Simulation summary

compound & symmetry & theory & energy of mixing from CdAlBiTe and CdGaBiTe in the R3m structure [meV/atom] \\
\hline
Cd$_3$Al$_2$GaBi$_3$Te$_3$ & Cm & HSE06 hybrid DFT & 1.306 \\